Simulation summary

Task: estimate the DD-PBE0 on HSE06 geometries result for a vacancy of Zr in monoclinic ZrO2 (space group P21/c) (charge -1, spin 1/2, about C1 symmetry, nucleus: Zr with 7 O at 1.92 to 2.75 Å, 2.75 Å from the atom with the most spin) (remark: the state is in doubt).
Answer: CQ(⁹¹Zr) -65.4 MHz and N↑ − N↓ in the atom's Voronoi cell -0.004 electrons